DFT results

## Ru₃Ti₄W(1 1 0) [P4/mmm], film thickness 10.8 Å
DFT-r2SCAN results
average nearest-neighbor distance: 2.608 Å
slab thickness between the outermost nuclei: 8.689 Å
closest atom–atom distance: 2.511 Å

## BaMgO₅Y₂(1 0 0) [Immm], film thickness 3.8 Å
DFT-PBEsol results
electron affinity: 1.67 eV

## La2PtCuGe4 [Amm2]
DFT-r2SCAN results
ΔH_f: -0.84 eV atom⁻¹

## CuAlTe2, neutral Cu vacancy in a sheet, 36-atom cell
DFT-PBEsol results
work function φ: 4.62 eV

## AlAs₃Ga₄Sb₂(112̄0) [R3m], film thickness 6.2 Å
DFT-r2SCAN results
average nearest-neighbor distance: 2.505 Å
slab thickness between the outermost nuclei: 4.965 Å
closest atom–atom distance: 2.425 Å

## Zr2ZnAl [I4/mmm]
r²SCAN+rVV10 results
average DOS within approximately ±0.4 eV of the Fermi level: 0.689 states/eV per atom

## HgTe₆Zn₅ [R3], neutral Zn_Te center (site 2 of 4), supercell of 24 atoms
DFT (LDA) results
remark: doubtful
total spin magnetic moment of the cell: 0.026 μ_B
maximum local spin moment: 0.007 μ_B

## Al₂S₃ [R3̄c]
DFT-PBEsol results
ΔH_f: -1.10 eV atom⁻¹
observed: Al2S3 (P61): formation enthalpy = -724 kJ/mol (single crystal, 298 K)

## Al5PAsSb3 [R3m], (11-20) surface, 6.3 Å film
HSE12 results
ionization potential: 5.62 eV

## Al₁₂CuNb₈Ni₃ [R3̄m]
PET-OMat-S (machine-learned potential) results
VRH shear modulus G: 105.0 GPa
VRH-averaged elastic modulus E: 254.7 GPa
C11: 283.5 GPa
C12: 61.75 GPa
C13: 87.29 GPa
C33: 294.4 GPa

## Ca₂Ge₃NiPt₄ [P4̄m2], neutral Cᵢ center, supercell of 30 atoms
r²SCAN+SOC results
average DOS within approximately ±0.4 eV of the Fermi level: 0.521 states/eV per atom

## Zr6FeAs2 [P31m], Ge substituting for As, 1 in 6
DFT-PBEsol results
average DOS within approximately ±0.4 eV of the Fermi level: 0.911 states/eV per atom

## InNiO₃(112̄0) [R3c], film thickness 10.4 Å
PET-OMat-S (machine-learned potential) results
specific surface energy: 1.06 J/m²

## Ga₂Ru₈TaZr₅ [P2/m]
DFT-PBEsol results
average DOS within approximately ±0.4 eV of the Fermi level: 0.288 states/eV per atom
Zr₃Ru₄Ga–Ta₃Ru₄Ga mixing energy (R3̄m endmembers as reference): -30.09 meV/atom

## MoNb₂Ti₄ [P1̄]
PET-OMAD-S (machine-learned potential) results
remark: without LO-TO splitting
highest Γ-point phonon frequency: 226 cm-1

## CaMg₃Sr₂, (110)-oriented slab, about 9 Å thick, orientation given in the ordered crystal's axes, with barium in place of the outermost calcium
DFT-HSE06 results
calculated energy gap: 0.00 eV